Calculated properties

compound  functional  remark  reaction enthalpy for bond cleavage at 298 K [kJ mol⁻¹]  reaction entropy change at 298 K, 1 bar [J/(mol K)]
gas-phase reaction BiCl2(NEtMe) → BiCl2 + NEtMe  PBE0-D3(BJ)  not checked against measurements  178.7  189